{"compound": "As2LiNbO7", "space_group": "P1", "system": "O vacancy, site 1a at 0.96 0.01 0.64", "method": "r²SCAN with HSE06 band edges", "remark": "From another starting structure this defect rearranged the whole cell, so a lower form exists, its energies are upper limits, and its levels may be wrong", "(0/+2) level relative to the valence band maximum [eV]": 1.91, "(0/+2) level's depth below the conduction band minimum [eV]": 2.38, "(−2/0) level relative to the valence band maximum [eV]": 2.84, "(−2/0) level's depth below the conduction band minimum [eV]": 1.45}